According to PBE, TiO₂ (titanium dioxide) (space group No. 137) has an average high-frequency dielectric constant of 7.863, a polarization-averaged long-wavelength refractive index of 2.804 and a double refraction (ne − no) of -0.479. When TiO2 (phase not stated) is measured, the refractive index is 2.71 (polymorph) and the size of the birefringence is 0.287 (single crystal). When TiO2 (rutile, P42/mnm) is measured, the electronic permittivity is 7.33 (low temperature).
According to r2SCAN+rVV10, the neutral point defect v_W (next to 1 Ge and 9 Si) in W₄Ge₃Si₅ (space group No. 38) (24-site supercell, all Δμ = 0 relative to the elemental phases) (remark: doubtful: it includes the strain energy of another functional's geometry) has a formation energy of 3.55 eV.
At the HSE06 level, an YSc₂N₃(0 1 0) slab (space group No. 71) (film thickness 7.0 Å) shows a theoretical VBM–CBM gap of 1.26 eV.
According to WC, a neutral Ga vacancy (next to 4 P) in Ga4P3As (space group Amm2) (32-atom cell, from the pure elements) (remark: doubtful: it includes the strain energy of another functional's geometry) has a formation energy of 4.28 eV.